Task: estimate the r²SCAN+rVV10 result for La8As3PSe4 (R-3m).
Answer: dip position in the reflection spectrum 390 nm and reflectance at the local minimum of the reflection spectrum 24 %

Q: What does r²SCAN+U give for Sr2V2OF10 (Cmce)?
A: The orbital-resolved DOS at EF for Sr 4d (eV⁻¹ per Sr atom) is 0.021, the orbital-resolved DOS at EF for V 3d (eV⁻¹ per V atom) is 2.59, the orbital-resolved DOS at EF for O 2p (eV⁻¹ per O atom) is 0.001 and the orbital-resolved DOS at EF for F 2p (eV⁻¹ per F atom) is 0.10.

Q: What does DFT (r2SCAN) give for Pb3Cd2O8 (C2/m)?
A: The energy offset between the first and second valence bands is 0.19 eV.

Task: estimate the DFT (r2SCAN) result for InV4Se8 (F-43m).
Answer: hull distance 0.0 meV per atom, cohesive energy (E_coh) 4.10 eV atom⁻¹ and volumetric mass density 5.44 g/cc

Q: What does DFT (r2SCAN) give for YNi2IrB (P4/mmm)?
A: The atomic volume is 13.6 Å³ per atom.

Task: estimate the DFT (r2SCAN) result for NiSiAsO (P4/nmm).
Answer: average atomic basin volume of nickel from Bader analysis 11.4 Å^3, average atomic basin volume of silicon from Bader analysis 11.5 Å^3, average atomic basin volume of arsenic from Bader analysis 20.1 Å^3 and average atomic basin volume of oxygen from Bader analysis 11.8 Å^3

Q: What does DFT (r2SCAN) give for ErCuPb (P63mc)?
A: The distance between the nearest copper and lead atoms is 2.73 Å and the distance between the nearest erbium and copper atoms is 2.89 Å.

Task: estimate the DFT (r2SCAN) result for MgZrAuZn (F-43m).
Answer: imaginary part of the interband dielectric function at 3 eV 9.6 and imaginary part of the interband dielectric function at 5 eV 8.0

Task: estimate the r²SCAN shifted to the HSE06 gap result for Ca2Pt3O8 (R-3m).
Answer: photon energy at which the direct absorption coefficient reaches 1 μm⁻¹ 3.38 eV, computed absorption edge offset above Eg 0.47 eV, photon energy at which the direct absorption coefficient reaches 10 μm⁻¹ 4.03 eV, direct optical absorption coefficient α at λ = 589 nm 0.00 per μm and theoretical maximum power conversion efficiency of a 0.5 μm thick solar cell from direct absorption 2.2 %

Task: estimate the DFT (r2SCAN) result for VMn2B4 (Immm).
Answer: Mn magnetic moment 2.28 μ_B

Task: estimate the DFT (r2SCAN) result for La4MgGa2 (R-3m).
Answer: average Bader charge of La 0.91 e, average Bader charge of Mg 0.38 e and average Bader charge of Ga -2.01 e

Q: What does DFT (r2SCAN) give for V5Si3 (P63/mcm)?
A: The magnetisation μ0M is 0.21 T and the spin polarization ratio at the Fermi level is -3 %.

Q: What does r²SCAN+rVV10 give for Cs6GaSb3 (P21/m)?
A: The ∂Eg/∂p is 224 meV/GPa, the computed dE_g/d ln V is -3.34 eV, the computed V(∂Eg^dir/∂V) is -3.37 eV and the modulus of hydrostatic compression is 14.9 GPa.

Q: What does DFT (r2SCAN) give for Mn2ZnN (R3m)?
A: The atomic volume is 12.0 Å³ per atom.

Q: What does r²SCAN+rVV10 give for KPbBiBr6 (P-31c)?
A: The computed Eg is 3.33 eV.

Q: What does DFT (r2SCAN) give for Rh5Pt6In (Cmmm)?
A: The enthalpy of formation is -0.12 eV atom⁻¹.

Task: estimate the r²SCAN+SOC result for SrLaBi2S6 (P21/c).
Answer: spin-splitting energy ΔE (VB) 0.00 meV, α (VB spin splitting) 0.00 eV Å, CB spin splitting 0.00 meV and k-linear conduction-band spin-splitting coefficient 0.00 eV Å

Task: estimate the DFT (r2SCAN) result for calcium metagermanate wollastonite.
Answer: shear modulus of elasticity 41.1 GPa, Young's modulus (Y) 107 GPa, Poisson's ratio 0.30, volumetric mass density 3.69 g/cc, modulus of hydrostatic compression 86.7 GPa and universal anisotropy index A^U 0.80
In experiments on it, the density is 3.75 g/cm³ (wollastonite type) and the bulk modulus is 82 GPa (wollastonite). In experiments on CaGeO3 (perovskite, Pnma), the shear modulus is 109 GPa (isotropic aggregate).

Task: estimate the DFT (r2SCAN) result for Ti2WSi6 (C222).
Answer: enthalpy of formation -0.47 eV atom⁻¹

Q: What does DFT (r2SCAN) give for Pd2In3 (P-3m1)?
A: The small-sphere absorption in water over the 400–700 nm range is 16 μm²/μm³ and the small-sphere absorption in water over the 700–1350 nm range is 6.2 μm²/μm³.

Task: estimate the DFT (r2SCAN) result for V6NiAu (Pm-3).
Answer: stiffness coefficient c11 359 GPa, stiffness coefficient c12 84.5 GPa and stiffness coefficient c44 73.1 GPa

Task: estimate the DFT (r2SCAN) result for Sr3Np2PuN6 (C2/m).
Answer: Fermi-level density of states g(EF) in the presence of SOC 0.43 per eV per atom

Task: estimate the DFT (r2SCAN) result for KCaH3 (Pnma).
Answer: average atomic basin volume of potassium from Bader analysis 22.6 Å^3, average atomic basin volume of calcium from Bader analysis 14.4 Å^3 and average atomic basin volume of hydrogen from Bader analysis 16.9 Å^3

Q: What does DFT (r2SCAN) give for Na2BaHgF8 (P2/m)?
A: The net magnetic moment μ is 0.00 Bohr magnetons per atom.